MgGa6Al (space group P4/mmm); r²SCAN-L (remark: doubtful: it includes the strain energy of another functional's geometry); heat of formation: 0.07 eV per atom
BaSn2O3 (space group Imma); DFT (PBEsol); heat of formation: -1.84 eV per atom
B4TeSe3S4 (space group P1); rVV10; heat of formation: -0.21 eV per atom
Rb4Cd2PbSn (space group Amm2); MACE-MPA-0 (machine-learned potential); heat of formation: -0.16 eV per atom
ZrTi5NbBi (space group Amm2); DFT (PBEsol); heat of formation: -0.06 eV per atom
ordered ZnSe0.125Te0.875 (space group Pmm2); DFT (r2SCAN); heat of formation: -0.59 eV per atom
O3-NaTiS2 (space group R-3m); DFT (r2SCAN); heat of formation: -1.60 eV per atom
SrRhAs (space group P2_13); DFT (PBEsol); heat of formation: -0.87 eV per atom
BaFe2Se4 (space group I4/m); DFT (PBEsol) (remark: not the ground state; doubtful); heat of formation: -0.72 eV per atom
HfPd5Al (space group P4/mmm); DFT (r2SCAN); heat of formation: -0.82 eV per atom
Sr2MgGa2As4 (space group C2/m); DFT (PBEsol); heat of formation: -0.70 eV per atom
Hf3Si2 (space group P4/mbm); hybrid DFT (HSE06) (remark: doubtful: it includes the strain energy of another functional's geometry); heat of formation: -0.87 eV per atom